LaRu2Cd2B (P4/mmm, #123)
functional: DFT (LDA)
density of electronic states g(E) within roughly 0.2 eV on either side of the Fermi level: 0.640 states/eV per atom

Al5C3N (P6_3/mmc, #194), +2% uniaxial strain along [0001]
functional: DFT-PBE
conduction-band effective mass: 0.35 m0

CuSbSeTe (P3m1)
functional: DFT-PBE
lowest zone-center optical phonon frequency (negative if imaginary): 14.01 cm^-1

TaMoS2Te2 (P3m1, #156)
functional: rev-vdW-DF2
cell volume per atom: 22 Å^3/atom

Nb2WVO8 (C2/m, #12), +1.6% biaxial strain in the (100) plane, other dimensions held
functional: revPBE
remark: not the ground state
net magnetization: 0.2 μB/atom

RbZnF3 (Pm-3m, #221), on the lattice of RbCdF3
functional: LDA+U
remark: without LO-TO splitting
ω_max(Γ): 234 cm^-1

Sc5InN6 (P2/m, #10)
functional: DFT-PBE
cell volume per atom: 12 Å^3/atom

GeBiInTe4 (I-4m2, #119)
functional: PET-OMat-S (machine-learned potential)
cell volume per atom: 33 Å^3/atom

ilmenite-type LiAsO3 (R-3), +1.6% biaxial strain in the (0001) plane
functional: DFT-PBEsol
lattice strain Δd/d0 of the (0001) planes: -0.427 %

HgCdSeTe (R3m, #160)
functional: DFT-PBEsol
a-axis length: 4.100 Å
unit cell dimension c: 20.46 Å
theoretical density: 8.689 g cm⁻³
average nearest-neighbor distance ⟨dNN⟩: 2.874 Å

Sc2Nb2AuAg (P-1), C2/m order
functional: DFT-PBE
theoretical density: 8.241 g cm⁻³
average nearest-neighbor distance ⟨dNN⟩: 2.884 Å

Ru2IrNiSi8 (P2/m, #10)
functional: PET-OMat-S (machine-learned potential)
lowest zone-center optical phonon frequency (negative if imaginary): 59.43 cm^-1